crystal, system, method, remark, initial-state oxygen 1s core-electron binding energy minus its mean value in the film without defects [eV], initial-state oxygen 1s core-electron binding energy minus that of the same atom without the defect [eV]
underdense amorphous InGaZnO4 of density 4.75 g/cm³, "O atom (bonded to 1 In, 1 Ga and 1 Zn; to 2 In, 1 Ga and 1 Zn without the defect; 2.98 Å from the defect) at an O vacancy (charge 0; the missing O was bonded to 1 In, 1 Ga and 2 Zn; nearest metals Zn at 2.1 Å, Ga at 2.2 Å, In at 2.3 Å, Zn at 2.4 Å and Zn at 3.0 Å)", r²SCAN, not checked against measurements; a learned potential made the glass; with the core hole its sign may differ, 0.03, 0.13